DFT results

Compound; Case; Functional; Remark; Result
[Pt(H2O)4]²⁺ + C10H12N2O8⁴⁻ ⇌ [Pt(C10H12N2O8)]²⁻ + 4 H2O (aq); ligand, in any protonation state: ethylenediaminetetraacetate; PBE0-D3(BJ)/SMD//B3LYP-D4 with no outer waters; "the same calculation in ωB97M-V/SMD missed its lab check; the method's mean absolute error on like measurements is 10.0 log units"; log10 of the binding constant at 25 °C 61.0
reaction [Sn(C6H4O2)(H2O)2] + C6H4O2²⁻ ⇌ [Sn(C6H4O2)2]²⁻ + 2 H2O in aqueous solution; ligand, in any protonation state: catecholate; ωB97M-V/SMD//B3LYP-D4 with no outer waters; "this method missed its lab check; the method's mean absolute error on like measurements is 9.3 log units"; "log10 of the binding constant at 25 °C 20.2; standard Gibbs energy of reaction at 25 °C -115.4 kJ/mol"
the aqueous equilibrium [Co(C2H7NO)(H2O)4]³⁺ + C2H7NO ⇌ [Co(C2H7NO)2(H2O)2]³⁺ + 2 H2O; ligand, in any protonation state: ethanolamine; r2SCAN-D4/SMD//B3LYP-D4 with no outer waters; "the same calculation in ωB97M-V/SMD missed its lab check; the method's mean absolute error on like measurements is 10.1 log units"; log10 of the binding constant at 25 °C 15.4
association equilibrium [Ga(C2O4)2(H2O)2]⁻ + C2O4²⁻ ⇌ [Ga(C2O4)3]³⁻ + 2 H2O in water; ligand, in any protonation state: oxalate; PBE0-D3(BJ)/SMD//B3LYP-D4 with no outer waters; "the same calculation in ωB97M-V/SMD missed its lab check; the method's mean absolute error on like measurements is 10.0 log units"; log10 of the binding constant at 25 °C 14.8
the aqueous equilibrium [ScCl(H2O)5]²⁺ + Cl⁻ ⇌ [ScCl2(H2O)5]⁺; -; r2SCAN-D4/SMD//B3LYP-D4 with 12 explicit outer waters; "the same calculation in ωB97M-V/SMD missed its lab check; the method's mean absolute error on like measurements is 2.9 log units"; log10 of the binding constant at 25 °C -1.3
binding equilibrium C6H6NO6³⁻ + [Zn(H2O)6]²⁺ ⇄ [Zn(C6H6NO6)(H2O)2]⁻ + 4 H2O (aqueous); ligand, in any protonation state: nitrilotriacetate; PBE0-D3(BJ)/SMD//B3LYP-D4 with no outer waters; "the same calculation in ωB97M-V/SMD missed its lab check; the method's mean absolute error on like measurements is 10.0 log units"; log10 of the binding constant at 25 °C 30.1
[Ce(H2O)8]³⁺(aq) + CO3²⁻(aq) ⇌ [Ce(CO3)(H2O)7]⁺(aq) + H2O; ligand, in any protonation state: carbonate; ωB97M-V/SMD//B3LYP-D4 with 12 explicit outer waters; "this method missed its lab check; the method's mean absolute error on like measurements is 2.5 log units"; "log10 of the binding constant at 25 °C 10.5; standard Gibbs energy of reaction at 25 °C -60.1 kJ/mol"
Cu(H2O)4+ + C9H6NO- = Cu(C9H6NO)(H2O) + 3 H2O (in aqueous solution); ligand, in any protonation state: 8-hydroxyquinolinate; PBE0-D3(BJ)/SMD//B3LYP-D4 with 12 explicit outer waters; "the same calculation in ωB97M-V/SMD missed its lab check; the method's mean absolute error on like measurements is 3.3 log units"; log10 of the binding constant at 25 °C 9.3
reaction [Rh(H2O)6]³⁺ + CH2N5⁻ ⇌ [Rh(CH3N5)(OH)(H2O)4]²⁺ + H2O in aqueous solution; ligand, in any protonation state: 5-aminotetrazolate; LC-ωPBE-D3(BJ)/SMD//B3LYP-D4 with no outer waters; "the same calculation in ωB97M-V/SMD missed its lab check; the method's mean absolute error on like measurements is 10.4 log units"; log10 of the binding constant at 25 °C 24.0